Computed values

Task: estimate the r2SCAN+rVV10 result for Au on the Mo site in 2H-molybdenum(IV) selenide (remark: this charge state isn't settled).
Answer: nearest-neighbour Au–Se distance, charge state -2 2.46 angstrom and displacement of Au from the lattice site in charge state -2 0.61 angstrom